Simulation summary

CN5Ti6 (P2/m) was studied in PBE, where its DOS within ~0.4 eV of E_F equals 0.379 states/eV per atom.